Simulation summary

With r²SCAN, we obtain for Yb2InTaO6 [P2_1/c, monoclinic] a net moment of 0.00 μB per atom.
With r2SCAN+U, we obtain for K2Mn3V8O17 [P1] a density of 4.12 g/cm³ and an energy above competing phases of 52 meV/atom.
Calculations on NaCrTcO4 [Pm, monoclinic] with r2SCAN+U yield a largest atomic moment of 2.42 μB, a magnetisation of 0.00 T and a lead of parallel spins over the best other order of -144 meV per magnetic atom.
Calculations on Na3Ni11Co3O28 [P1, triclinic] with r2SCAN+rVV10 (remark: the magnetic order is undecided) yield a largest atomic moment of 0.12 μB, a magnetisation of 0.01 T and a size of the spin polarisation at Fermi level of 9 %.